DFT results

Formula & System & Functional & Remark & Result \\
\hline
Si$_{3}$N$_{4}$ on polar-face Al$_{0.25}$Ga$_{0.75}$N & N vacancy (charge +1; 4.0 Å into the amorphous Si3N4 from the interface at the N face (000-1) of Al0.25Ga0.75N; nearest its centre are Si at 1.3 Å, N at 2.1 Å and Si at 2.2 Å) in a stack & PBEsol on HSE06 geometries & atoms' shifts narrowly missed their lab check; one small model of the interface & defect-induced N 1s BE shift in the initial-state approximation (one atom, 3.2 Å from the defect center) 0.62 eV; defect-induced Si 2p BE shift in the initial-state approximation (one atom, 3.2 Å from the defect center) 0.30 eV; defect-induced Si 2p BE shift in the initial-state approximation (one atom, 3.3 Å from the defect center) 0.31 eV; defect-induced Si 2p BE shift in the initial-state approximation (one atom, 3.4 Å from the defect center) 1.05 eV \\
Al$_{2}$O$_{3}$/GaN(0001) & Ga vacancy (charge +3; 4.2 Å into the GaN from the interface at the N face (000-1) of GaN; nearest its centre are N at 0.7 Å, N at 1.6 Å and N at 1.7 Å) in a stack & PBEsol on HSE06 geometries & atoms' shifts narrowly missed their lab check; one small model of the interface; the glass has partly ordered; atoms move off their sites & defect-induced N 1s BE shift in the initial-state approximation (one atom, 0.7 Å from the defect center) 4.27 eV; defect-induced N 1s BE shift in the initial-state approximation (one atom, 1.6 Å from the defect center) 2.52 eV; defect-induced N 1s BE shift in the initial-state approximation (one atom, 1.7 Å from the defect center) 2.32 eV; defect-induced N 1s BE shift in the initial-state approximation (one atom, 2.1 Å from the defect center) -0.61 eV; initial-state Ga 2p BE shift due to the defect for the atom with the 3rd highest of 3 distinct values 3.1 Å from its center 0.23 eV; defect-induced Ga 2p BE shift without final-state effects (one atom 3.1 Å from the defect center, 2nd highest signed value of the 3 site types there) 1.01 eV \\